DFT results

PBEsol predicts that La₂ThBe₃Si₃ (No. 193) has a mean linear thermal expansion at 300 K in the full quasi-harmonic approximation by PBEsol of 7.6 10⁻⁶/K, a share of the other modes' expansion at 300 K that stiffening modes cancel, by PBEsol of 0.0 % and a mismatch with 8 × 10⁻⁶/K of the mean linear thermal expansion from 300 to 1000 K by PBEsol of 0.3 10⁻⁶/K.
PBEsol predicts that PrPd2Hg4Tl3 (I-4m2) has a mean linear thermal expansion at 300 K in the full quasi-harmonic approximation by PBEsol of 21.9 10⁻⁶/K and a share of the positive part of the expansion at 300 K that modes with a negative Grüneisen parameter cancel, by PBEsol of 0.0 %.
PBEsol gives Zr₇B₁₀N₂ (No. 166) a mean linear thermal expansion at 300 K in the full quasi-harmonic approximation by PBEsol of 5.2 10⁻⁶/K and a share of the other modes' expansion at 300 K that stiffening modes cancel, by PBEsol of 0.0 %.
PBEsol predicts that Sc₃SnB (No. 221) has a mean linear thermal expansion at 300 K in the full quasi-harmonic approximation by PBEsol of 9.4 10⁻⁶/K and a share of the other modes' expansion at 300 K that stiffening modes cancel, by PBEsol of 0.0 %.
PBEsol gives InMo₃Te₃ (No. 176) a mean linear thermal expansion at 300 K in the full quasi-harmonic approximation by PBEsol of 27.2 10⁻⁶/K, a share of the other modes' expansion at 300 K that stiffening modes cancel, by PBEsol of 0.0 % and an adiabatic warming under pressure at 300 K by PBEsol of 11.6 K/GPa.
PBEsol gives Li₂BiSe₂Br (No. 160) a mean linear thermal expansion at 300 K in the full quasi-harmonic approximation by PBEsol of 19.3 10⁻⁶/K, a share of the other modes' expansion at 300 K that stiffening modes cancel, by PBEsol of 9 % and an adiabatic warming under pressure at 300 K by PBEsol of 10.5 K/GPa.
PBEsol, fully quasi-harmonic predicts that Ru₂NbAl (No. 225) has a mean linear thermal expansion at 300 K in the full quasi-harmonic approximation by PBEsol of 6.4 10⁻⁶/K.
PBEsol gives MoZn₉ (No. 166) a mean linear thermal expansion at 300 K in the full quasi-harmonic approximation by PBEsol of 19.8 10⁻⁶/K and a share of the other modes' expansion at 300 K that stiffening modes cancel, by PBEsol of 0.0 %.
PBEsol, fully quasi-harmonic predicts that Al₂BC (No. 166) has a mean linear thermal expansion at 300 K in the full quasi-harmonic approximation by PBEsol of 17.0 10⁻⁶/K.
PBEsol, fully quasi-harmonic predicts that BaNdBi₆ (No. 225) has a mean linear thermal expansion at 300 K in the full quasi-harmonic approximation by PBEsol of 28.2 10⁻⁶/K.
PBEsol gives Zr₄Sb₃ (No. 220) a mean linear thermal expansion at 300 K in the full quasi-harmonic approximation by PBEsol of 9.8 10⁻⁶/K, a share of the other modes' expansion at 300 K that stiffening modes cancel, by PBEsol of 0.0 % and a mismatch with 8 × 10⁻⁶/K of the mean linear thermal expansion from 300 to 1000 K by PBEsol of 1.8 10⁻⁶/K.
PBEsol gives ScAuAl (No. 190) a mean linear thermal expansion at 300 K in the full quasi-harmonic approximation by PBEsol of 12.0 10⁻⁶/K, a share of the other modes' expansion at 300 K that stiffening modes cancel, by PBEsol of 0.0 % and a mismatch with 8 × 10⁻⁶/K of the mean linear thermal expansion from 300 to 1000 K by PBEsol of 4.0 10⁻⁶/K.